First-principles data

HSE06 on r²SCAN geometries predicts that a Zn atom (bonded to 4 O; 2.27 Å from the defect) at an O vacancy (charge +2; the missing O was bonded to 1 In, 1 Ga and 1 Zn; nearest metals Zn at 2.3 Å, In at 2.6 Å, Ga at 2.7 Å, Zn at 3.2 Å and In at 3.4 Å) in InGaZnO4 in the amorphous state (remark: such values missed their lab check; a learned potential made the glass) has a ⁶⁷Zn C_Q of 33.3 MHz.